DFT results

When GaP (space group R-3m) (+1% biaxial strain in the (11-20) plane) is calculated with GGA-PBE, the energy relative to the unstrained cell is 1.963 meV/atom and the mean in-plane stress, positive in tension is 1.625 GPa.
When NbSiC2 (space group P3m1) (-1.2% biaxial strain in the (11-20) plane) is calculated with PET-OMat-S (machine-learned potential), the energy relative to the unstrained cell is 4.540 meV/atom and the mean in-plane stress, positive in tension is -4.815 GPa.
When Hg2SeTe (space group P-4m2) (-1.5% uniaxial strain along [001]) is calculated with revTPSS, the energy relative to the unstrained cell is 0.411 meV/atom and the uniaxial stress, positive in tension is -0.256 GPa.
We ran MACE-MPA-0 (machine-learned potential) on O<sub>9</sub>Pb<sub>3</sub>Ti<sub>2</sub>Zr (space group Cmm2) (+1.2% [010] uniaxial strain) and found that its energy relative to the unstrained cell is 0.862 meV/atom and its uniaxial stress, positive in tension is 1.291 GPa.
When Ba<sub>2</sub>ClCuO<sub>2</sub> (space group R-3m) (+2% equibiaxial strain in (0001)) is calculated with GGA-PBEsol, the energy relative to the unstrained cell is 4.607 meV/atom and the mean in-plane stress, positive in tension is 1.602 GPa.
When Eu2GaAl3 (space group R-3m) (-2.25% biaxial strain in the (0001) plane, other dimensions held) is calculated with MACE-MPA-0 (machine-learned potential), the energy relative to the unstrained cell is 10.17 meV/atom and the mean in-plane stress, positive in tension is -3.529 GPa.
When HfSe<sub>4</sub>Zr (space group Pc) (-2% equibiaxial strain in (010)) is calculated with GGA-PBE, the energy relative to the unstrained cell is 7.959 meV/atom and the mean in-plane stress, positive in tension is -2.663 GPa.
When O<sub>9</sub>Sr<sub>3</sub>Ti<sub>2</sub>Zr (space group P4/mmm) (+3% equibiaxial strain in (001), other strain components zero) is calculated with GGA-PBE (remark: doubtful), the energy relative to the unstrained cell is 25.42 meV/atom.
We ran r²SCAN on ScInN2 (space group P3m1) (-1.5% biaxial strain in the (0001) plane) and found that its energy relative to the unstrained cell is 5.004 meV/atom and its mean in-plane stress, positive in tension is -3.505 GPa.
When CdHgSTe (space group P3m1) (+2.4% uniaxial strain along [0001]) is calculated with MACE-MPA-0 (machine-learned potential), the energy relative to the unstrained cell is 2.773 meV/atom and the uniaxial stress, positive in tension is 1.180 GPa.
We ran rigid-ion Morse (force field) on GeO<sub>8</sub>Si<sub>3</sub> (space group C2/m) (+2% [001] uniaxial strain, lateral dimensions fixed) and found that its energy relative to the unstrained cell is 4.573 meV/atom and its uniaxial stress, positive in tension is 8.349 GPa.
When zircon (ZrSiO<sub>4</sub>) (+0.5% equibiaxial strain in (100)) is calculated with PET-OMAD-S (machine-learned potential), the energy relative to the unstrained cell is 0.863 meV/atom and the mean in-plane stress, positive in tension is 2.498 GPa.
When Ge<sub>3</sub>Si (space group R3m) (+2.4% equibiaxial strain in (11-20)) is calculated with r²SCAN, the energy relative to the unstrained cell is 14.47 meV/atom and the mean in-plane stress, positive in tension is 4.102 GPa.
When Ni4N (space group Pm-3m) (+1% biaxial strain in the (110) plane) is calculated with MACE-MPA-0 (machine-learned potential), the energy relative to the unstrained cell is 1.885 meV/atom and the mean in-plane stress, positive in tension is 2.978 GPa.
We ran MEAM (force field) on Co3Cu (space group I4/mmm) (+1.6% biaxial strain in the (110) plane) and found that its energy relative to the unstrained cell is 5.774 meV/atom and its mean in-plane stress, positive in tension is 4.965 GPa.
When Ir<sub>2</sub>PdPtSi<sub>4</sub> (space group Pm) (-1.6% equibiaxial strain in (001)) is calculated with PET-MAD-S 1.6 (machine-learned potential), the energy relative to the unstrained cell is 7.817 meV/atom and the mean in-plane stress, positive in tension is -5.468 GPa.
When HfN<sub>5</sub>Ti<sub>2</sub>V<sub>2</sub> (space group R-3m) (+1.6% [0001] uniaxial strain) is calculated with PET-OMat-S (machine-learned potential), the energy relative to the unstrained cell is 2.358 meV/atom and the uniaxial stress, positive in tension is 4.818 GPa.
When copper zinc tin sulfide (Cu<sub>2</sub>ZnSnS<sub>4</sub>) (space group I-4) (-0.8% equibiaxial strain in (001)) is calculated with PET-OMat-S (machine-learned potential), the energy relative to the unstrained cell is 0.632 meV/atom and the mean in-plane stress, positive in tension is -0.626 GPa.
We ran PET-OMAD-S (machine-learned potential) on CdHgSSe (space group R3m) (+1.6% [0001] uniaxial strain) and found that its energy relative to the unstrained cell is 1.289 meV/atom and its uniaxial stress, positive in tension is 0.973 GPa.
We ran GGA-PBE on Ga<sub>3</sub>InO<sub>6</sub> (space group Cm) (-2% equibiaxial strain in (010)) and found that its energy relative to the unstrained cell is 8.381 meV/atom and its mean in-plane stress, positive in tension is -5.740 GPa.
We ran CHGNet 0.3.0 (machine-learned potential) on CoF<sub>4</sub>Pd (space group Cmmm) (+0.5% equibiaxial strain in (001)) and found that its energy relative to the unstrained cell is 0.118 meV/atom and its mean in-plane stress, positive in tension is 0.318 GPa.
We ran PET-OMAD-S (machine-learned potential) on fluorite-type Al<sub>2</sub>Cu (-3% equibiaxial strain in (001)) and found that its energy relative to the unstrained cell is 15.20 meV/atom and its mean in-plane stress, positive in tension is -5.218 GPa.
We ran GGA-PBEsol on GeSi (space group P3m1) (+2% [0001] uniaxial strain, lateral dimensions fixed) and found that its energy relative to the unstrained cell is 4.467 meV/atom and its uniaxial stress, positive in tension is 3.294 GPa.
When AuNi (space group R-3m) (-3% equibiaxial strain in (0001)) is calculated with EAM (force field), the energy relative to the unstrained cell is 19.22 meV/atom and the mean in-plane stress, positive in tension is -7.664 GPa.
When CsPbBr2I (space group Amm2) (+3% uniaxial strain along [100]) is calculated with PET-OMAD-S+D3(BJ) (machine-learned potential), the energy relative to the unstrained cell is 4.448 meV/atom and the uniaxial stress, positive in tension is 1.132 GPa.
When C<sub>2</sub>GeTi<sub>4</sub>Zn (space group P-6m2) (-1% equibiaxial strain in (10-10)) is calculated with PET-MAD-S 1.6 (machine-learned potential), the energy relative to the unstrained cell is 2.419 meV/atom and the mean in-plane stress, positive in tension is -2.938 GPa.
When Au<sub>3</sub>KS<sub>2</sub> (space group C2/m) (-2.25% equibiaxial strain in (001), other strain components zero) is calculated with PET-MAD-S 1.6+D3(BJ) (machine-learned potential) (remark: doubtful: it relaxed to a cell whose proportions differ from the given one's by over 8%), the energy relative to the unstrained cell is 7.159 meV/atom and the mean in-plane stress, positive in tension is -2.226 GPa.
We ran GFN1-xTB (tight binding) on AlAs<sub>2</sub>Ga<sub>2</sub>P (space group I-4m2) (-0.75% [100] uniaxial strain) and found that its energy relative to the unstrained cell is 0.352 meV/atom and its uniaxial stress, positive in tension is -0.667 GPa.
We ran GFN1-xTB (tight binding) on GaInN<sub>2</sub> (space group Cm) (-0.8% [100] uniaxial strain) and found that its energy relative to the unstrained cell is 0.272 meV/atom and its uniaxial stress, positive in tension is -0.770 GPa.
We ran GGA-PBEsol on Ge<sub>4</sub>SeSn<sub>3</sub>Te<sub>6</sub> (space group Cm) (-3% equibiaxial strain in (001), other strain components zero) and found that its energy relative to the unstrained cell is 16.37 meV/atom and its mean in-plane stress, positive in tension is -3.313 GPa.
We ran r²SCAN on HfZr2TiO8 (space group P2/m) (-1% biaxial strain in the (001) plane) and found that its energy relative to the unstrained cell is 2.359 meV/atom and its mean in-plane stress, positive in tension is -3.104 GPa.
We ran PET-OMat-S+D3(BJ) (machine-learned potential) on Ga7AlP2As6 (space group R3) (+2.4% biaxial strain in the (0001) plane) and found that its energy relative to the unstrained cell is 10.54 meV/atom and its mean in-plane stress, positive in tension is 3.239 GPa.